{"compound": "CH3C(CH)CH2 adsorbate on Al/Cu-terminated η2-CuAl(001) slab (axes b < c < a)", "method": "rev-vdW-DF2", "remark": "this method missed its lab check", "formation energy (against CH4(g) and H2(g)) [eV]": 2.97}
{"compound": "interstitial O2 in a-InGaZnO with In:Ga:Zn = 2:1:1", "system": "at a site beside a void where it rests at charge 0 as a triplet O2 molecule, with O bonded to In at 2.56 Å, and O bonded to no metal, Fermi level at the conduction band minimum, against O2 gas", "method": "HSE06 (relaxed in HSE06)", "remark": "a learned potential made the glass; not checked against measurements, and a related check on crystals missed; without dispersion; one site in one model", "formation energy (charge 0) [eV]": 1.05, "formation energy (charge -1) [eV]": 0.26, "formation energy (charge -2) [eV]": -0.29}
{"compound": "CHOH on EtCp-precovered Ir(111) (1.9 EtCp/nm²)", "system": "1.61 nm² cell", "method": "rev-vdW-DF2", "remark": "this method missed its lab check on clean surfaces", "formation energy (against CH4(g), H2O(g) and H2(g)) [eV]": 1.13}
{"compound": "O vacancy near the Al2O3/As-terminated GaAs(001) interface", "system": "4.7 Å into the amorphous Al2O3 from interface 1, the upper As-terminated (001) face of GaAs against Al2O3, at a site bonded to 2 Al, Fermi level at the VBM of GaAs, against O2 molecules", "method": "r2SCAN", "remark": "one site in one model; a lower structure may be missing; not checked against measurements", "formation energy (charge +2) [eV]": 7.20}
{"compound": "CCCHCC adsorbed on the AlCl-precovered (5.5 nm⁻²), Al/Co-terminated CoAl(110) surface", "system": "0.91 nm² cell", "method": "rev-vdW-DF2", "remark": "this method missed its lab check on clean surfaces", "formation energy (against CH4(g) and H2(g)) [eV]": 7.87, "change in adsorption energy from the clean surface (positive if weaker) [eV]": 0.94}
{"compound": "atomic H adsorbed on Si-terminated NiSi2(111) precovered with 5.2 CH2CHCH2 per nm²", "system": "1.15 nm² cell", "method": "r²SCAN+rVV10//rev-vdW-DF2", "remark": "the same calculation in rev-vdW-DF2 missed its lab check on clean surfaces; the surface itself rearranges; the layer has a lower arrangement that the search missed; the search may have missed a lower arrangement of the layer", "formation energy (against H2(g)) [eV]": -0.72, "change in adsorption energy from the clean surface (positive if weaker) [eV]": -0.31}
{"compound": "As on Si's site near the interface of SiO2 on Si(001) (model 3)", "system": "1.6 Å into the amorphous SiO2 from interface 2, at a site bonded to 4 O, Fermi level at the VBM of Si, against grey As and Si", "method": "HSE06", "remark": "one site in one model; not checked against measurements", "formation energy (charge 0) [eV]": 5.76, "formation energy (charge -1) [eV]": 6.69}
{"compound": "V_Si close to the interface between nitrided SiO2 and the polar faces of 4H-SiC", "system": "6.4 Å into the 4H-SiC from interface 2, the C face, (000-1), of 4H-SiC against nitrided SiO2, at a site bonded to 4 C, Fermi level at the VBM of 4H-SiC, against Si", "method": "r2SCAN", "remark": "one site in one model; the defect moves or rebonds away from this site; not checked against measurements", "formation energy (charge +2) [eV]": 4.79, "formation energy (charge +1) [eV]": 5.74, "formation energy (charge 0) [eV]": 7.39}